Computed values

RPBE run on Ba2ZrTiO6 (P4mm, No. 99) (remark: doubtful: it includes the strain energy of another functional's geometry) finished: E − E(P4/mmm) = -21.44 meV per atom